DFT results

mBEEF predicts that La₂Cu₄AlSn₃ (space group P4̄m2) has a N(E) within ~0.4 eV of E_F of 0.387 states/eV per atom.

GGA-PBEsol predicts that a neutral vanadium-on-Mn antisite in ZrVMn₄ (space group F4̄3m) (24-atom simulation cell) has a mean outward relaxation of the nearest neighbours around the defect of 0.023 Å and a maximum host-atom displacement of 0.031 Å.

r2SCAN meta-GGA gives Zr substituting for V in Sc2VAlO6 (space group R3) (1 in 4) a unit cell dimension a of 5.164 Å, a lattice parameter c of 13.72 Å, an average distance from the impurity site to the 6 nearest atoms of 2.088 Å and a relative change in volume per atom of 2.394 %.

HSE06 hybrid DFT gives a (100)-oriented surface of YTaGe (space group P4/nmm) (4.0 Å thick layer) a N(E) within ~0.2 eV of E_F of 0.823 states/eV per atom.

GGA-PBEsol predicts that a (100)-oriented film of VPd₂ (thickness ≈ 12 Å, Ni substituted for the outermost Pd) has a N(E) within ~0.2 eV of E_F of 1.018 states/eV per atom.

HSE12s gives Lu₆TeO₁₂ (space group R3̄) a calculated band gap E_g of 5.0 eV.

r2SCAN meta-GGA predicts that Hg₄Zn₂Se₃Te₂S (space group Cm) has an energy relative to the composition-weighted average of Hg₄Zn₂Se₃Te₃ and Hg₄Zn₂Se₃S₃ in their P3m1 forms of 5.814 meV per atom.

GGA-PBEsol predicts that the (11-20) surface of CsRbZn2P2 (space group P-3m1) (6.1 Å film) has a surface energy of 0.5 J/m².

r2SCAN meta-GGA predicts that the point defect V_B[0] in AlBN₂ (space group P3m1) (36-atom simulation cell) has a mean outward relaxation of the nearest neighbours around the defect of 0.041 Å and a maximum host-atom displacement of 0.373 Å.

PET-MAD-S 1.6 (machine-learned potential) predicts that Sc₄SnSe₂S (space group Imma) has a B_0 of 71 GPa.

HSE06 hybrid DFT predicts that the point defect V_C[0] (site 3 of 3) in Ti₈C₄O₃ (space group C2/m) (30-atom simulation cell) has a N(E) within ~0.4 eV of E_F of 0.360 states/eV per atom.

HSE06 hybrid DFT predicts that Zn₂Hg₃Se₂Te₃ (space group Cm) has a calculated band gap E_g of 0.3 eV.

r2SCAN+SOC predicts that the point defect Sb_Pb (9-fold site) in Th₅Pb₄ (space group P6₃/mcm) (substitution level 1/16) (remark: doubtful: it includes the strain energy of another functional's geometry) has a ΔE_sub of -1.1 eV.

DFT-LDA gives the point defect P_Te in AgCd₂AlTe₄ (space group I4̄2m) (substitution level 1/16) (remark: doubtful: it includes the strain energy of another functional's geometry) a ΔE_sub of 1.2 eV.

GGA-PBEsol predicts that Fe₃Co₂Pt (space group P3̄m1) has a lowest optical phonon frequency at Γ (imaginary shown as negative) of 126.3 cm⁻¹.

GGA-PBEsol predicts that KAuSeS (space group I4/m) has a directionally averaged hole effective mass (harmonic mean) of 1.854 mₑ and an energy relative to the composition-weighted average of KAuSe₂ and KAuS₂ in their P4/mbm forms of 3.612 meV per atom.

rMS-RPBEl gives Ru₂RhAl₃ (space group P4/mmm) a N(E) within ~0.4 eV of E_F of 0.567 states/eV per atom.

HSE06 hybrid DFT predicts that a neutral Ga-on-B antisite (site 1 of 3) in GaAl4B3N8 (space group Cm) (32-atom cell) has a calculated largest E_g near the Fermi energy of 5.591 eV and a calculated HOMO-LUMO gap of 5.591 eV.

PET-OMat-S (machine-learned potential) predicts that Ti substituting for In in InAl3P4 (space group R3m) (1 in 4) has a ΔE_sub of -0.5 eV.

MVS predicts that the point defect Ru_Ta in barium metatantalate (space group P3̄1m) (doped with 16.7% ruthenium) has a total spin moment per cell of 3.004 Bohr magnetons and a maximum local spin moment of 2.200 Bohr magnetons.

r2SCAN meta-GGA gives the (010) surface of Sr3Mg2Al4 (space group C2/m) (7.2 Å film) (remark: doubtful: it includes the strain energy of another functional's geometry) a surface energy of 0.8 J/m².

GGA-PBEsol predicts that Mo₂Mn₂CrFe (space group C2/m) has a mean atomic volume of 12 Å³/atom.

HSE06 hybrid DFT predicts that the point defect Ga_B in SrB₂PtO₆ (space group R3̄) (substitution level 1/8) has a unit cell dimension a of 4.887 Å, a lattice parameter c of 16.93 Å, an average distance from the impurity site to the 3 nearest atoms of 1.823 Å and a relative change in volume per atom of 1.913 %.

HSEsol+SOC gives a (110)-oriented surface of MgTaRh₂ (space group P4/mmm) (6.4 Å thick layer) a N(E) within ~0.2 eV of E_F of 0.576 states/eV per atom.